We ran HSE06 hybrid DFT on a Ga_Si center (next to 4 Si) in GeSi₂ [P6₃/mmc] (1 in 24) and found that its computed maximum gap around the Fermi energy is 0.456 eV and its computed HOMO-LUMO gap is 0.000 eV.
We ran DFT-LDA on a neutral V_P center (site 2 of 3) in Y₈P₄Se₃ [C2/m] (30-atom cell, from the pure elements) (remark: doubtful: it includes the strain energy of another functional's geometry) and found that its E_f is 4.44 eV.